We ran PBEsol on a neutral missing iron atom in L12 Pd3Fe (32-atom cell) and found that its density of states within about 0.4 eV of the Fermi level is 0.952 states/eV per atom, its spin polarisation near the Fermi level is -35.24 % and its largest spin moment on one atom is 3.272 μB.